| Compound | System | Theory | Result |
|---|---|---|---|
| the second transition state in the aqueous cleavage of the Ga-O bond of Ga(OH)2(H2O)-OSi(OH)3 (a cluster model of a silicate of Ga) by F⁻ | 3 further explicit waters, etchant at 1 mol/L, a path on which the metal first binds the new group; at this point: 2 H transfers | ωB97M-V/SMD//B3LYP-D4 | Wiberg bond order between the central Ga and the leaving O 0.40; central Ga atomic charge (IAO) 1.32 e; IAO partial charge of the leaving oxygen atom -1.00 e |
| third intermediate in the aqueous cleavage of the Ga-O bond of Ga(OH)2(H2O)-OSi(OH)3 (a cluster model of a silicate of Ga) by HF2⁻ | 3 further explicit waters, etchant at 1 mol/L, a path on which the metal first binds the new group; at this point: with the bond whole and a new group other than water on the metal | ωB97M-V/SMD//B3LYP-D4 | Wiberg bond order between the central Ga and the leaving O 0.28; central Ga atomic charge (IAO) 1.38 e; IAO partial charge of the leaving oxygen atom -0.87 e |
| intermediate in the aqueous cleavage of the Ga-O bond of Ga(OH)2(H2O)-OIn(OH)2(H2O) (a cluster model of an oxide of In, Ga, Zn or Sn, such as IGZO or ITO) by H2O2 (keeping its O-O bond) | 3 further explicit waters, etchant at 1 mol/L, a path on which the metal first binds the new group; at this point: with the bond whole and a new group other than water on the metal | ωB97M-V/SMD//B3LYP-D4 | Wiberg bond order between the central Ga and the leaving O 0.53; central Ga atomic charge (IAO) 1.37 e; IAO partial charge of the leaving oxygen atom -0.86 e |
| TS1 for Ga–O cleavage by HF in the Ga2O3 cluster model Ga(OH)2(H2O)-OGa(OH)2(H2O) in aqueous solution | 3 further explicit waters, etchant at 1 mol/L, a path on which the metal first binds the new group; at this point: Ga-F forms | ωB97M-V/SMD//B3LYP-D4 | Wiberg bond order between the central Ga and the leaving O 0.49; central Ga atomic charge (IAO) 1.39 e; IAO partial charge of the leaving oxygen atom -0.84 e; Ga-F Wiberg bond order (forming bond) 0.12 |
| third transition state in the aqueous cleavage of the Ga-O bond of Ga(OH)2(H2O)-OGa(OH)2(H2O) (a cluster model of Ga2O3) by H2O2 (keeping its O-O bond) | 3 further explicit waters, etchant at 1 mol/L, a path on which the metal first binds the new group; at this point: Ga-O breaks | ωB97M-V/SMD//B3LYP-D4 | Wiberg bond order between the central Ga and the leaving O 0.12; central Ga atomic charge (IAO) 1.34 e; IAO partial charge of the leaving oxygen atom -0.88 e |
| the first transition state in the aqueous cleavage of the Ga-O bond of GaF2(H2O)-OGa(OH)2(H2O) (a cluster model of Ga2O3) by HF2⁻ | 3 further explicit waters, etchant at 1 mol/L, a path on which the metal first binds the new group; at this point: Ga-F forms and H transfer | ωB97M-V/SMD//B3LYP-D4 | Wiberg bond order between the central Ga and the leaving O 0.50; central Ga atomic charge (IAO) 1.43 e; IAO partial charge of the leaving oxygen atom -0.82 e; Ga-F Wiberg bond order (forming bond) 0.12 |
| first transition state for Ga-O bond cleavage by F⁻ in the Ga2O3 cluster model Ga(OH)F(H2O)-OGa(OH)2(H2O) in water | 3 further explicit waters, etchant at 1 mol/L, a path on which the metal first binds the new group; at this point: Ga-F forms and H transfer | ωB97M-V/SMD//B3LYP-D4 | Wiberg bond order between the central Ga and the leaving O 0.46; central Ga atomic charge (IAO) 1.39 e; IAO partial charge of the leaving oxygen atom -0.82 e; Ga-F Wiberg bond order (forming bond) 0.09 |
| first intermediate in the aqueous cleavage of the Ga-O bond of Ga(OH)2(H2O)-OSn(OH)3 (a cluster model of an oxide of In, Ga, Zn or Sn, such as IGZO or ITO) by oxalic acid | 3 further explicit waters, etchant at 1 mol/L, a path on which the metal first binds the new group; at this point: with the bond whole and a new group other than water on the metal | ωB97M-V/SMD//B3LYP-D4 | Wiberg bond order between the central Ga and the leaving O 0.49; central Ga atomic charge (IAO) 1.37 e; IAO partial charge of the leaving oxygen atom -0.82 e |
| second transition state for cleavage of the Ga–O bond in the Ga2O3 cluster model Ga(OH)2(H2O)-OGa(OH)2(H2O) by HF2⁻ in water | 3 further explicit waters, etchant at 1 mol/L, a path on which the metal first binds the new group; at this point: Ga-F forms and H transfer | ωB97M-V/SMD//B3LYP-D4 | Wiberg bond order between the central Ga and the leaving O 0.49; central Ga atomic charge (IAO) 1.39 e; IAO partial charge of the leaving oxygen atom -0.83 e; Ga-F Wiberg bond order (forming bond) 0.10 |
| TS1 for Ga–O cleavage by HCl in the Ga2O3 cluster model Ga(OH)F(H2O)-OGa(OH)2(H2O) in aqueous solution | 3 further explicit waters, etchant at 1 mol/L, its parts already together, a path on which the metal first binds the new group; at this point: Ga-Cl forms | ωB97M-V/SMD//B3LYP-D4 | Wiberg bond order between the central Ga and the leaving O 0.49; central Ga atomic charge (IAO) 1.41 e; IAO partial charge of the leaving oxygen atom -0.82 e; Ga-Cl Wiberg bond order (forming bond) 0.17 |
| intermediate that forms as NH3 cleaves the Ga–O bond of an aqueous Ga(OH)2(H2O)-OGa(OH)2(H2O) cluster representing Ga2O3 | 3 further explicit waters, etchant at 1 mol/L, a path on which the metal first binds the new group; at this point: with the bond whole and a new group other than water on the metal | ωB97M-V/SMD//B3LYP-D4 | Wiberg bond order between the central Ga and the leaving O 0.52; central Ga atomic charge (IAO) 1.40 e; IAO partial charge of the leaving oxygen atom -0.84 e; new-bond Ga–N Wiberg index 0.48 |
| second transition state of Ga-O bond breaking during aqueous etching of Ga2O3 with HCl (modeled by the Ga(OH)2(H2O)-OGa(OH)2(H2O) cluster) | 3 further explicit waters, etchant at 1 mol/L, its parts already together, a path on which the metal first binds the new group; at this point: Ga-O breaks | ωB97M-V/SMD//B3LYP-D4 | Wiberg bond order between the central Ga and the leaving O 0.13; central Ga atomic charge (IAO) 1.21 e; IAO partial charge of the leaving oxygen atom -0.88 e |
| aqueous species Ga(OH)2(H2O)–OSi(OH)3 | reactant state, dash marks the bond to be attacked | ωB97M-V/SMD//B3LYP-D4 | Wiberg bond order between the central Ga and the leaving O 0.61; central Ga atomic charge (IAO) 1.41 e; IAO partial charge of the leaving oxygen atom -1.03 e; ε_HOMO -11.000 eV; LUMO energy (may be a diffuse state) 0.360 eV |
| transition state in the aqueous cleavage of the Ga-O bond of Ga(OH)2(H2O)-OSi(OH)3 (a cluster model of a silicate of Ga) by acid hydrolysis with H3O⁺ | 3 further explicit waters, etchant at 1 mol/L, hydrolysis; at this point: Ga-O breaks | ωB97M-V/SMD//B3LYP-D4 | Wiberg bond order between the central Ga and the leaving O 0.13; central Ga atomic charge (IAO) 1.40 e; IAO partial charge of the leaving oxygen atom -0.87 e |
| first transition state in the aqueous cleavage of the Ga-O bond of Ga(OH)2(H2O)-OIn(OH)2(H2O) (a cluster model of an oxide of In, Ga, Zn or Sn, such as IGZO or ITO) by H3PO4 | 3 further explicit waters, etchant at 1 mol/L, a path on which the metal first binds the new group; at this point: Ga-O forms and H transfer | ωB97M-V/SMD//B3LYP-D4 | Wiberg bond order between the central Ga and the leaving O 0.47; central Ga atomic charge (IAO) 1.33 e; IAO partial charge of the leaving oxygen atom -0.85 e; Ga-O Wiberg bond order (forming bond) 0.32 |
| third transition state in the aqueous cleavage of the Ga-O bond of Ga(OH)2(H2O)-OSn(OH)3 (a cluster model of an oxide of In, Ga, Zn or Sn, such as IGZO or ITO) by oxalic acid | 3 further explicit waters, etchant at 1 mol/L, a path on which the metal first binds the new group; at this point: Ga-O breaks | ωB97M-V/SMD//B3LYP-D4 | Wiberg bond order between the central Ga and the leaving O 0.14; central Ga atomic charge (IAO) 1.34 e; IAO partial charge of the leaving oxygen atom -0.86 e |